DFT results

Crystal  Functional  Remark  Rh-Cl distance in the transition state (breaking bond) [Å]  Cl-Si distance in the transition state (forming bond) [Å]  Magnitude of the transition state's imaginary frequency (rigid slab) [cm-1]  Net Bader charge on the adsorbate in the transition state [e]  Zero-point correction to the forward barrier [eV]
the reaction RhCl(PF3)2* + Si* → Rh(PF3)2* + SiCl* on Rh(111)  rev-vdW-DF2  the saddle is only one stage's, and another may be higher; DFT didn't follow the whole path  2.41  2.50  87  0.54  -0.01